Calculated properties

DFT-r2SCAN gives a free-standing 1.31 nm thick (0001) film of TaSi2 (space group P6222) (6 atomic layers, 300 K, current along [10-10]) (remark: not checked against measurements) a ballistic conductance per width of 8.82 G₀/nm, a ballistic conductance per cross-sectional area of 0.521 ×10¹⁵ S/m², a ratio to the bulk's ballistic conductance per area of 1.47 and a ratio to the bulk's conductivity (at the same constant relaxation time) of 1.06. DFT-r2SCAN gives a free-standing 0.68 nm thick (112) film of tetragonal niobium monoarsenide (space group I41md, #109) (6 atomic layers thick, different top and bottom surfaces, ordered adsorption of N (3.2 atoms/nm²) on the Nb-terminated top only, conduction along [11-1] at 300 K) (remark: not checked against measurements; magnetic here, unlike the bulk, perhaps spuriously; functionals differ widely on its moments; very sensitive to the Fermi level) a ballistic conductance per width (Fermi level shifted by -0.2 eV) of 1.82 G₀/nm, a ballistic conductance per width (Fermi level shifted by -0.1 eV) of 1.65 G₀/nm, a ballistic conductance per width (Fermi level shifted by +0.1 eV) of 1.44 G₀/nm and a ballistic conductance per width (Fermi level shifted by +0.2 eV) of 2.03 G₀/nm. DFT-r2SCAN predicts that a free-standing 0.57 nm thick (001) film of tetragonal tantalum monophosphide (space group I41md, #109) (4 atomic planes, different top and bottom terminations (top: Ta), ordered array of 9 H adatoms per nm² on the upper surface, at 300 K, current flow in the better-conducting in-plane ⟨100⟩ direction) (remark: not checked against measurements; the relaxation wasn't fully converged; magnetic here, unlike the bulk, perhaps spuriously; functionals differ widely on its moments) has a ballistic conductance per width of 3.36 G₀/nm, a ballistic conductance per cross-sectional area of 0.456 ×10¹⁵ S/m², a ratio to the bulk's ballistic conductance per area of 8.94, a ratio to the bulk's conductivity (at the same constant relaxation time) of 7.04, a share of the ballistic conductance in the majority spin channel of 50 % and a ratio to the clean film's ballistic conductance (along the same crystal direction) of 1.25. PBEsol on rescaled r2SCAN geometries gives a free-standing 2.8 nm thick (001) film of tetragonal zirconium trialuminide (space group I4/mmm, #139) (D0₂₃-type film of 19 atomic planes, Al termination on both sides, surface cut 2.14 Å above the first Al/Zr plane beneath, T = 300 K, I ∥ [110]) (remark: not checked against measurements) a ballistic conductance per width (Fermi level shifted by -0.2 eV) of 14.7 G₀/nm, a ballistic conductance per width (Fermi level shifted by -0.1 eV) of 15.5 G₀/nm, a ballistic conductance per width (Fermi level shifted by +0.1 eV) of 17.3 G₀/nm and a ballistic conductance per width (Fermi level shifted by +0.2 eV) of 18.5 G₀/nm. DFT-r2SCAN gives a free-standing 0.56 nm thick (100) film of orthorhombic palladium monosilicide (space group Pnma, #62) (slab of 8 atomic planes cleaved to leave Si 0.97 Å above the underlying Pd plane on each face, conduction along [010] at 300 K) (remark: not checked against measurements) a ballistic conductance per width of 3.24 G₀/nm, a ballistic conductance per cross-sectional area of 0.449 ×10¹⁵ S/m², a ratio to the bulk's ballistic conductance per area of 0.914 and a ratio to the bulk's conductivity (at the same constant relaxation time) of 0.490. DFT-PBEsol predicts that a free-standing 2.2 nm thick (111) film of Ni (space group Fm-3m) (11 atomic layers, 300 K, current along [10-1]) (remark: not checked against measurements) has a ballistic conductance per width (Fermi level shifted by -0.2 eV) of 45.8 G₀/nm, a ballistic conductance per width (Fermi level shifted by -0.1 eV) of 45.6 G₀/nm, a ballistic conductance per width (Fermi level shifted by +0.1 eV) of 47.5 G₀/nm and a ballistic conductance per width (Fermi level shifted by +0.2 eV) of 42.8 G₀/nm. PBEsol + non-self-consistent spin-orbit coupling on rescaled r2SCAN geometries predicts that a free-standing 2.95 nm thick (10-11) film of Re (space group P63/mmc) (28 atomic layers, both faces Re-terminated and cut 0.35 Å above the next layer, 300 K, current along [1-210]) (remark: not checked against measurements) has a ballistic conductance per width of 29.7 G₀/nm, a ballistic conductance per cross-sectional area of 0.784 ×10¹⁵ S/m², a ratio to the bulk's ballistic conductance per area of 0.806 and a ratio to the bulk's conductivity (at the same constant relaxation time) of 0.578. PBEsol on rescaled r2SCAN geometries gives a free-standing 2.98 nm thick (100) film of ZrN (space group Fm-3m) (13 atomic layers, 300 K, current along [011]) (remark: not checked against measurements) a ballistic conductance per width of 39.9 G₀/nm, a ballistic conductance per cross-sectional area of 1.05 ×10¹⁵ S/m², a ratio to the bulk's ballistic conductance per area of 0.913 and a ratio to the bulk's conductivity (at the same constant relaxation time) of 0.841. DFT-r2SCAN predicts that a free-standing 1.25 nm thick (110) film of cubic osmium monosilicide (space group Pm-3m, #221) (6-monolayer film, J ∥ [1-10], 300 K) (remark: not checked against measurements) has a ballistic conductance per width (Fermi level shifted by -0.2 eV) of 9.34 G₀/nm, a ballistic conductance per width (Fermi level shifted by -0.1 eV) of 8.63 G₀/nm, a ballistic conductance per width (Fermi level shifted by +0.1 eV) of 6.01 G₀/nm and a ballistic conductance per width (Fermi level shifted by +0.2 eV) of 4.74 G₀/nm. PBEsol + non-self-consistent spin-orbit coupling on rescaled r2SCAN geometries predicts that a free-standing 1.28 nm thick (0001) film of hexagonal tungsten monocarbide (space group P-6m2, #187) (9-atomic-layer slab, W termination on both surfaces, ordered Cl overlayer adsorbed on the upper one at a coverage of 6.8 atoms/nm², 300 K, current ∥ [1-100]) (remark: not checked against measurements; the adsorbed atoms are so close that they probably repel and overlap) has a ballistic conductance per width (Fermi level shifted by -0.2 eV) of 5.76 G₀/nm, a ballistic conductance per width (Fermi level shifted by -0.1 eV) of 5.94 G₀/nm, a ballistic conductance per width (Fermi level shifted by +0.1 eV) of 6.59 G₀/nm and a ballistic conductance per width (Fermi level shifted by +0.2 eV) of 6.85 G₀/nm. PBEsol on rescaled r2SCAN geometries gives a free-standing 0.76 nm thick (10-10) film of hexagonal titanium (space group P63/mmc, #194) (6 atomic layers, both surfaces Ti-terminated and cleaved 0.85 Å above the next layer, T = 300 K, transport along [0001]) (remark: not checked against measurements; a lower magnetic state may have been missed; the relaxation wasn't fully converged; functionals differ widely on its moments) a ballistic conductance per width (Fermi level shifted by -0.2 eV) of 3.12 G₀/nm, a ballistic conductance per width (Fermi level shifted by -0.1 eV) of 4.91 G₀/nm, a ballistic conductance per width (Fermi level shifted by +0.1 eV) of 8.83 G₀/nm and a ballistic conductance per width (Fermi level shifted by +0.2 eV) of 9.88 G₀/nm. PBEsol on rescaled r2SCAN geometries predicts that a free-standing 3.89 nm thick (010) film of orthorhombic hafnium disilicide (space group Cmcm, #63) (slab of 26 atomic planes cleaved to leave Si 2.10 Å above the underlying Hf plane on each face, conduction along [001] at 300 K) (remark: not checked against measurements) has a ballistic conductance per width (Fermi level shifted by -0.2 eV) of 20.3 G₀/nm, a ballistic conductance per width (Fermi level shifted by -0.1 eV) of 19.9 G₀/nm, a ballistic conductance per width (Fermi level shifted by +0.1 eV) of 21.0 G₀/nm and a ballistic conductance per width (Fermi level shifted by +0.2 eV) of 22.9 G₀/nm. DFT-r2SCAN predicts that a free-standing 1.93 nm thick (111) film of TaC (space group Fm-3m) (15 atomic layers, both faces Ta-terminated, 300 K, current along [1-21]) (remark: not checked against measurements) has a ballistic conductance per width (Fermi level shifted by -0.2 eV) of 13.1 G₀/nm, a ballistic conductance per width (Fermi level shifted by -0.1 eV) of 13.8 G₀/nm, a ballistic conductance per width (Fermi level shifted by +0.1 eV) of 11.6 G₀/nm and a ballistic conductance per width (Fermi level shifted by +0.2 eV) of 12.1 G₀/nm. PBEsol on rescaled r2SCAN geometries predicts that a free-standing 0.87 nm thick (111) film of orthorhombic titanium disilicide (space group Fddd, #70) (axes labelled so that a is shortest and c longest, 14-layer slab, both surfaces Si-terminated, cut plane 0.28 Å above the next Si layer, 4.4 F atoms/nm² in an ordered overlayer on the upper surface, T = 300 K, transport along [1-10]) (remark: not checked against measurements) has a ballistic conductance per width (Fermi level shifted by -0.2 eV) of 3.57 G₀/nm, a ballistic conductance per width (Fermi level shifted by -0.1 eV) of 3.90 G₀/nm, a ballistic conductance per width (Fermi level shifted by +0.1 eV) of 3.62 G₀/nm and a ballistic conductance per width (Fermi level shifted by +0.2 eV) of 2.86 G₀/nm. RPBE on rescaled r2SCAN geometries gives a free-standing 0.41 nm thick (112) film of tetragonal diplatinum silicide (space group I4/mmm, #139) (2-monolayer film, J ∥ [11-1], 300 K) (remark: not checked against measurements) a ballistic conductance per width of 5.77 G₀/nm, a ballistic conductance per cross-sectional area of 1.08 ×10¹⁵ S/m², a ratio to the bulk's ballistic conductance per area of 1.38 and a ratio to the bulk's conductivity (at the same constant relaxation time) of 1.01. RPBE on rescaled r2SCAN geometries predicts that a free-standing 0.64 nm thick (111) film of cubic triniobium aluminide (space group Pm-3n, #223) (9-atomic-layer slab, Al termination on both surfaces, 300 K, current ∥ [10-1]) (remark: not checked against measurements) has a ballistic conductance per width (Fermi level shifted by -0.2 eV) of 3.61 G₀/nm, a ballistic conductance per width (Fermi level shifted by -0.1 eV) of 3.37 G₀/nm, a ballistic conductance per width (Fermi level shifted by +0.1 eV) of 2.41 G₀/nm and a ballistic conductance per width (Fermi level shifted by +0.2 eV) of 2.38 G₀/nm. PBEsol + non-self-consistent spin-orbit coupling on rescaled r2SCAN geometries predicts that a free-standing 0.88 nm thick (100) film of cubic tantalum(III) nitride (space group Fm-3m, #225) (4-monolayer film, J ∥ [011], 300 K) (remark: not checked against measurements) has a ballistic conductance per width of 16.4 G₀/nm, a ballistic conductance per cross-sectional area of 1.46 ×10¹⁵ S/m², a ratio to the bulk's ballistic conductance per area of 0.924 and a ratio to the bulk's conductivity (at the same constant relaxation time) of 0.838. DFT-r2SCAN gives a free-standing 0.71 nm thick (111) film of cubic gold (space group Fm-3m, #225) (3 atomic layers thick, top surface covered by an ordered chlorine overlayer at 6.8 atoms nm⁻², T = 300 K, current ∥ [1-21]) (remark: not checked against measurements; the adsorbed atoms are so close that they probably repel and overlap) a ballistic conductance per width of 7.16 G₀/nm, a ballistic conductance per cross-sectional area of 0.776 ×10¹⁵ S/m², a ratio to the bulk's ballistic conductance per area of 0.897, a ratio to the bulk's conductivity (at the same constant relaxation time) of 0.677 and a ratio to the clean film's ballistic conductance (along the same crystal direction) of 0.864.